According to DFT (PBE), trigonal AlGaInP3 in P3m1 (-1.5% uniaxial deformation along [1-100]) has a calculated min. direct gap of 0.947 eV.